GGA-PBEsol predicts that AlGa2Ti [#139] has an E_form of -0.41 eV per atom.
HSE06+D3(BJ) predicts that NbSSe3W [#156] has an E_form of -0.86 eV per atom.
MS2 predicts that B6V2W [#191] (remark: doubtful: it includes the strain energy of another functional's geometry) has an E_form of -0.48 eV per atom.
HSE06+D3(BJ) gives InAl2Se3 [C2/m] an E_form of -0.69 eV per atom.
HSE gives In5Sn [Cmmm] an E_form of 0.03 eV per atom.
PET-OMAD-S (machine-learned potential) predicts that MgCdSeTe [I212121] has an E_form of -0.73 eV per atom.
GGA-PBEsol gives Ni4AuIn3 [P4/mmm] an E_form of -0.12 eV per atom.
r2SCAN+SOC gives ordered Zr0.5Ti0.5N [#166] an E_form of -1.89 eV per atom.
r²SCAN predicts that Fr2I6InY [#225] has an E_form of -1.62 eV per atom.
BEEF-vdW predicts that AlW3Zr2 [#166] has an E_form of -0.16 eV per atom.
TM predicts that Cl3CuF3LiSr [#1] (remark: not the ground state; doubtful: it includes the strain energy of another functional's geometry) has an E_form of -2.08 eV per atom.
GGA-PBEsol gives Cu2ScY [#123] an E_form of -0.24 eV per atom.
HSE gives Ca4MgTe5 [Immm] an E_form of -1.65 eV per atom.
optB88-vdW predicts that CuHf2Pd [#123] (remark: doubtful: it includes the strain energy of another functional's geometry) has an E_form of -0.38 eV per atom.
HSE predicts that AlCuPd2 [#139] has an E_form of -0.79 eV per atom.
r2SCAN+D3(BJ) predicts that MgCdZn2Se4 [R3m] has an E_form of -0.94 eV per atom.
MS0 predicts that AlBaGe2In [#156] (remark: doubtful: it includes the strain energy of another functional's geometry) has an E_form of -0.37 eV per atom.
HSE predicts that C3SiSn [#166] (remark: doubtful: it includes the strain energy of another functional's geometry) has an E_form of 0.87 eV per atom.
GGA-PBEsol predicts that ordered Sn0.6Ge0.4 [#160] has an E_form of 0.04 eV per atom.
GGA-PBEsol predicts that Ge3Sn3S4Se2 [P3m1] has an E_form of -0.35 eV per atom.
r2SCAN+D3(BJ)+SOC gives Mg2HgZn2Se5 [R3m] an E_form of -0.94 eV per atom.
RPA@r2SCAN predicts that AlMoNi2 [#123] has an E_form of -0.25 eV per atom.
HSE gives LiSePS [Pm] an E_form of -0.62 eV per atom.
PET-OMat-S (machine-learned potential) gives AsIn4N3 [#156] an E_form of 0.11 eV per atom.
r2SCAN+rVV10+SOC gives ordered CuGaTe1.5S0.5 [#5] an E_form of -0.40 eV per atom.
vdW-DF3-opt2 predicts that ordered Sn0.25Si0.125Ge0.625 [#8] has an E_form of 0.05 eV per atom.
r²SCAN gives CaGaIrMg [#160] an E_form of -0.41 eV per atom.
MS1 gives zinc orthotitanate (Zn2TiO4) [#55] (remark: doubtful: it includes the strain energy of another functional's geometry) an E_form of -2.14 eV per atom. As measured, Zn2TiO4 (spinel, Fd-3m) has a formation enthalpy of -1652.1 kJ/mol (298.15 K).
r²SCAN gives AlGaHgS3Se [#1] an E_form of -0.82 eV per atom.
DFT-LDA predicts that AlNi2Y [#123] (remark: doubtful: it includes the strain energy of another functional's geometry) has an E_form of -0.41 eV per atom.
r2SCAN+rVV10 gives PoCl [C2/m] an E_form of -0.57 eV per atom.
HSE06+D3(BJ) predicts that LaMnAs [P4/nmm] (remark: doubtful: it includes the strain energy of another functional's geometry) has an E_form of -0.89 eV per atom.